Formula, Space group, System, Functional, Remark, Result
Cu, Fm3̄m, "cleavage through a sheet of Be on Cu sites in the (100) plane, 1 Be per 4 primitive in-plane unit cells (planar density 3.92 × 10¹⁴ cm⁻²), electrically neutral cell, fracture plane between layers initially 1.79 Å apart", r²SCAN, -, traction at a rigid opening displacement of 0.25 Å 17.6 GPa; traction at a rigid opening displacement of 0.45 Å 23.0 GPa; traction at a rigid opening displacement of 0.59 Å 23.9 GPa; traction at a rigid opening displacement of 0.65 Å 23.7 GPa; traction at a rigid opening displacement of 0.9 Å 21.4 GPa; traction at a rigid opening displacement of 1.4 Å 13.2 GPa
freestanding GeO₂ thin film with (100) surfaces and 6 cation layers derived from the orthorhombic α-PbO₂-type structure (Pbcn), -, "H₂O adsorbed on both surfaces at 1 per 25 Å² each, indexed to lattice parameters 4.3, 5.3 and 4.8 Å", PBEsol on r2SCAN+rVV10 geometries, not checked against measurements; sensitive to the arrangement of H, size of the vacuum-level shift from one face to the other 0.00 eV